DFT results

1. α-cristobalite SiO2(101) with 4.9 single silanols per nm², band of the O-H stretch of OH bonded to Hf (the 2nd highest in wavenumber of 3 such; one mode per cell) at the reacting site before the step Hf-O-H* + ZrCl4 → Hf-O-ZrCl3* + HCl (earlier: HfCl4 binds at O-H and loses Cl as HCl, then H2O replaces the grafted group's Cl with OH, releasing HCl (three times)), 1.6 nm² cell: r2SCAN+rVV10 (remark: not checked against measurements) IR band intensity per simulation cell (electric field along the surface normal) 0.3 km/mol
2. hexagonal LaCu2 (P6/mmm), r2SCAN structure: LAK (ρ₀λ)_a, constant mean free path 10.0 ×10⁻¹⁶ Ω m², (ρ₀λ)_c, constant mean free path 15.7 ×10⁻¹⁶ Ω m², ρ×λ figure of merit (constant mean free path, from the isotropic average of the conductivity tensor) 11.4 ×10⁻¹⁶ Ω m²
3. gaseous SF2Br⁺, cation of: bromodifluorosulfur: ωB97M-V//ωB97X-D3(BJ) spin multiplicity of the ground state 1
4. reaction of adsorbed RuHF4 with adsorbed H to form adsorbed RuF4 and adsorbed H2 on the Al-terminated (100) facet of RuAl: rev-vdW-DF2 transition-state Ru–H bond length for the bond being broken 2.01 Å, d(H–H) at the saddle point for the bond being formed 0.90 Å, absolute value of the transition-state imaginary frequency, frozen slab 614 cm⁻¹, net QTAIM charge on the adsorbate in the transition state -2.90 e, zero-point energy correction to the forward activation energy -0.05 eV
5. clean TiN(100) surface, reaction [C5H7O2]* + TiCl4 → Cl* + [C5H7O2]TiCl3* at a full inhibitor layer of acetylacetone (enol) (bound by Hacac → C5H7O2* + ½ H2; 3.4 per nm²), less one molecule per cell,, 1.78 nm² cell, gas at 10 Pa: transition-state theory on r2SCAN+rVV10 (remark: not checked against measurements; from a constrained structure, not a true saddle; the adsorbed precursor is ionized, so this holds only at about one per cell; with estimated vibrations) log10 of the frequency factor for reaction of the adsorbed molecule in s⁻¹ at 250 °C 12.0, log10 k_fwd (k_fwd in s⁻¹, adsorbed reactant) at 250 °C 10.2
6. hydroxylated monoclinic ZrO2(-111), with 4.5 bridging OH per nm², reaction O-H* + BCl3 → O-BCl2* + HCl (first ligand exchange), 1.33 nm² cell: ωB97M-V//r2SCAN+rVV10 (remark: not checked against measurements; other bonds change too) E_rxn (separated products vs. separated reactants) -2.58 eV, E(adsorbed products) − E(separated reactants), before desorption -3.01 eV, desorption energy of the volatile product 0.43 eV
7. ZnS (P63mc), slip by 1/3[1-100] on (0001), in the glide set: HSE06 on r2SCAN geometries (remark: not checked against measurements) unstable stacking-fault energy, relaxed only along the normal 772 mJ/m², GSFE at full slip (normal relaxation only) -6.7 mJ/m²
8. gas-phase dissociative ionization e⁻ + GaH3(NCMe) → GaH3⁺ (as loosely held pieces) + MeCN + 2 e⁻, NCMe: acetonitrile: r2SCAN-D4//ωB97X-D3(BJ) (remark: not checked against measurements) thermochemical threshold Eth(0 K) 10.80 eV
9. bare (0001)-oriented ruthenium surface, C atom (bonded to 2 H and C, and to 2 Ru of the surface) of intact adsorbed (2,4-dimethylpentadienyl)(ethylcyclopentadienyl)ruthenium, coverage 0.99 per nm²: r2SCAN ΔSCF on r2SCAN+rVV10 geometries (remark: its lab check passed, but had no case like this; partly dissociated, with a bond stretched by over 18%) C 1s BE (vs. EF, one-point calibration to experiment) 284.33 eV
10. HfSiO4 (I41/amd), C on O's site: DFT (r2SCAN) net atomic charge of C from Bader analysis, defect charge state +6 2.33 e, net atomic charge of C from Bader analysis, defect charge state +4 1.17 e, net atomic charge of C from Bader analysis, defect charge state 0 -1.38 e, net atomic charge of C from Bader analysis, defect charge state -1 -1.82 e, net atomic charge of C from Bader analysis, defect charge state -2 -2.22 e
11. dissociation of adsorbed SiI4 into adsorbed SiI3 and I on the Co/Si-terminated CoSi(100) surface: harmonic transition-state theory on rev-vdW-DF2 (remark: this method missed its lab check on barriers; an adsorbate has partly split; further bonds break past the saddle) log10(kf/s⁻¹) at 200 °C 12.4, log10(kf/s⁻¹) at 300 °C 12.5, log10(kf/s⁻¹) at 400 °C 12.5
12. otherwise H-covered Si(001)-2×1 with rebonded SB steps, reaction GeH4(g) → GeH3* + H* (dissociative adsorption) at the two atoms of the upper terrace's last dimer (bare Si and bare Si), 4.73 nm² cell: HSE06-D3(BJ)//r2SCAN+rVV10 with a ωB97M-V cluster correction (remark: r2SCAN+rVV10 missed its lab check on barriers) activation energy from the adsorbed state 0.32 eV, saddle-point energy relative to the separated reactants 0.07 eV, energy barrier of the reverse step 2.57 eV, overall activation energy, largest rise from any state to a later one 0.32 eV
13. Ga-Zn-O in the amorphous phase (Ga:Zn at. ratio 5:1), O atom (neighbours Ga at 1.81 Å (which has 3 O), Ga at 1.88 Å (4 O), Ga at 1.97 Å (5 O); 1.94 Å from the defect) at an O vacancy (charge +1; the missing O was bonded to 3 Ga; nearest metals Ga at 1.7 Å, Ga at 1.7 Å, Ga at 1.9 Å, Ga at 3.2 Å and Zn at 3.3 Å): DFT (r2SCAN) (remark: a learned potential made the glass; this form is never the stable one in HSE06) s contribution to the local spin moment in the PAW sphere 0.005 electrons, p-projected spin density integrated over the atomic PAW sphere 0.079 electrons
14. Σ19 (32-50) twin boundary in WC-type TaN: DFT (r2SCAN) (remark: a lower structure may exist) maximum interstitial hole radius (hole center to nearest nucleus) 1.94 Å
15. gaseous Zn(OEt), name: ethoxozinc: PBE0-D3(BJ)//ωB97X-D3(BJ) (remark: not checked against measurements; the ion is at best metastable) adiabatic ionisation energy 8.16 eV
16. SiHCH3* → CH3* + SiH* on Si-terminated IrSi(011) (lattice parameters b < a < c): optB88-vdW//rev-vdW-DF2 (remark: the same calculation in rev-vdW-DF2 missed its lab check) activation energy from the adsorbed reactant 0.91 eV
17. rutile TiO2, (110) film at +2% biaxial strain, space group Ima2, the ideal rutile cell's axes a ≤ b, single domain at 0 K and fixed strain: DFT-PBEsol (remark: the same calculation in r2SCAN+rVV10 missed its lab check; functionals disagree on how polar it is; the cell is polar, so this may be a frozen ferroelectric's response; undoped rutile TiO2 comes out much too soft) lowest principal static dielectric constant 147, intermediate principal component of the diagonalized static dielectric tensor 173, largest eigenvalue of the static dielectric tensor 690
18. a-InGaZnO4 at a low density of 4.75 g/cm³, O atom (neighbours Zn at 1.83 Å (which has 3 O), In at 2.16 Å (5 O), In at 2.21 Å (5 O); 3.89 Å from the defect) at an O vacancy (charge +1; the missing O was bonded to 3 In and 1 Ga; nearest metals In at 2.3 Å, Ga at 2.3 Å, In at 2.4 Å, In at 2.5 Å and In at 3.6 Å): DFT (r2SCAN) (remark: not checked against measurements; a learned potential made the glass; this form is never the stable one in HSE06) contact hyperfine parameter for O-17 -30.7 MHz, oxygen-17 principal hyperfine parameter A of smallest magnitude -16.9 MHz, intermediate-magnitude principal value of the ¹⁷O hyperfine tensor -17.2 MHz, ¹⁷O hyperfine coupling Azz (largest-magnitude principal value) -57.9 MHz
19. 4H-SiC (P63mc), interstitial Fe, in the lowest form on its migration path: DFT (r2SCAN) (remark: a rival form or path lies close; the supercell may bias an open shell's anisotropy; not checked against measurements) minimum principal component of the elastic dipole tensor for q = 0 (positive = expansive) 12.0 eV, intermediate eigenvalue of the elastic dipole tensor in charge state 0 (positive for lattice expansion) 14.9 eV, largest eigenvalue of the defect force-dipole tensor at charge 0 (positive when the defect expands the lattice) 14.9 eV
20. gas-phase dissociative ionization e⁻ + GaMe(SiMe3) → GaMe⁺ + SiMe3 + 2 e⁻: B2GP-PLYP-D3(BJ)//ωB97X-D3(BJ) (remark: not checked against measurements) thermochemical threshold Eth(0 K) 9.03 eV
21. Cu (111), bare, reaction Ru(tmm)(CO)3 → Ru(CO)3* + tmm* (Ru(tmm)(CO)3 = tricarbonyl(trimethylenemethane)ruthenium) at a full inhibitor layer of 2,2,6,6-tetramethyl-3,5-heptanedione (enol) (bound by Hthd → C11H19O2* + ½ H2; 1.3 per nm²), 1.48 nm² cell: rev-vdW-DF2//r2SCAN+rVV10 (remark: not checked against measurements; the inhibitors move aside, over an unknown barrier) reaction energy to the adsorbed products, relative to the separated reactants -0.66 eV
22. Si-terminated C54-TiSi2(111) with one Ti atom 4.7 Å below the surface replaced by Ni, axes a < b < c: BEEF-vdW on rescaled rev-vdW-DF2 geometries (remark: the same calculation in rev-vdW-DF2 missed its lab check on pure metals; the clean surface is partly reconstructed) substitution energy relative to bulk Ti and ferromagnetic bulk Ni 1.96 eV
23. gaseous Zn(NEt2)2⁻, doublet, anion of: bis(diethylamido)zinc: ωB97X-D3(BJ) (remark: the ion is at best metastable) Zn partial atomic charge (Hirshfeld) 0.15 e, Hirshfeld charge on each diethylamido ligand -0.57 e, Hirshfeld spin population on the Zn atom 0.66, Hirshfeld spin population on each diethylamido ligand 0.17
24. ZnO, Ru at the Zn position, charge +1, spin 5/2, about C3v symmetry, nucleus: Zn with 4 O at 1.95 to 2.02 Å, 3.29 Å from the atom with the most spin, mean of 3 alike: hybrid DFT (HSE06) (remark: the isotropic part lacks core polarization) isotropic part of the zinc-67 hyperfine coupling 0.26 MHz, ⁶⁷Zn dipolar hyperfine coupling T (A∥ = a_iso + 2T) 0.19 MHz